Compound, Space group, Case, Theory, Remark, Result
MnPBr, Pca21, -, DFT-PBE, not the ground state, length of lattice vector a 5.838 Å; b 6.072 Å; c lattice constant 5.773 Å; D_calc 5.382 g/cm³; avg. NN distance r_NN 2.355 Å; minimum atomic pair distance r_min 2.242 Å
Ga₂AsSb, "P3m1, trigonal", "gallium-site zinc (next to 3 As and 1 Sb), 1-in-18 replacement", DFT-PBE, -, length of lattice vector a 4.207 Å; c lattice constant 6.981 Å; average distance from the impurity site to the 4 nearest atoms 2.561 Å; volumetric strain based on volume per atom -0.497 %
CdMgF₄, "P4/mmm, tetragonal", -, DFT-PBEsol, -, length of lattice vector a 3.642 Å; c lattice constant 5.257 Å; D_calc 5.066 g/cm³; avg. NN distance r_NN 2.209 Å; average nearest-neighbor distance around Cd (CN = 8) 2.304 Å
VMoS₂Se₂, "P3m1, trigonal", "molybdenum-site bismuth, 1-in-4 replacement", PBE+D3(BJ), -, length of lattice vector a 3.336 Å; c lattice constant 11.79 Å; average distance from the impurity site to the 6 nearest atoms 2.690 Å; volumetric strain based on volume per atom 4.612 %